DFT results

Formula, System, Theory, Remark, Result
"SiH3OCH(CH3)2(ads) on TiSi2(021) (C49 structure, Si termination, a < c < b)", -, detailed balance with unit sticking on optB88-vdW//rev-vdW-DF2, the same calculation in rev-vdW-DF2 missed its lab check on binding energies, log10(kd/s⁻¹) for desorption at 200 °C 10.8; log10(kd/s⁻¹) for desorption at 300 °C 11.8; log10(kd/s⁻¹) for desorption at 400 °C 12.5
c-silicon, "O on a lattice site (OSi), zero net charge, vacancy-interstitial-type complex with oxygen off-center, concentration 1x10^20 cm^-3", HSE06 (partly with r²SCAN force constants) + T-matrix and Boltzmann transport, "the same calculation in r2SCAN missed its lab check; from a small supercell, whose images affect the defect strongly", mean phonon scattering rate at 1 THz due solely to defect-induced IFC changes 0.93 ns⁻¹; mean phonon scattering rate at 1.5 THz due solely to defect-induced IFC changes 12 ns⁻¹; mean phonon scattering rate at 2 THz due solely to defect-induced IFC changes 280 ns⁻¹; mean phonon scattering rate at 3 THz due solely to defect-induced IFC changes 92 ns⁻¹; mean phonon scattering rate at 4 THz due solely to defect-induced IFC changes 130 ns⁻¹; mean phonon scattering rate at 6 THz due solely to defect-induced IFC changes 150 ns⁻¹
dissociative ionization of gaseous SiFClBrI into SiFClBr + I⁺ + 2 e⁻ by electron impact, -, CCSD(T)//ωB97X-D3(BJ), not checked against measurements, thermochemical threshold at 0 K 13.38 eV
bare Ru(0001) slab, "reaction HfCp(NMe2)3 → C11H22HfN3* + H* (by C-H scission; HfCp(NMe2)3 = (cyclopentadienyl)tris(dimethylamido)hafnium) at a full inhibitor layer of bis(dimethylamino)dimethylsilane (bound by SiMe2(NMe2)2 → SiC6H17N2* + ½ H2; 1.9 per nm²), 1.57 nm² slab cell, gas phase at 10 Pa", transition-state theory on r²SCAN+rVV10, "not checked against measurements; an unconfirmed saddle; the inhibitors move aside, over an unknown barrier; with estimated vibrations", "activation energy for reaction out of the adsorbed state from the Arrhenius equation at 250 °C 0.91 eV; log10 of the attempt frequency for reaction from the adsorbed state in s⁻¹ at 250 °C 8.4; log k (base 10, k in s⁻¹) for the surface reaction from the adsorbed state at 250 °C -0.4; base-10 logarithm of the reverse rate coefficient in s⁻¹ at 250 °C 5.5; log10 of the reactive uptake coefficient at 250 °C -12.9"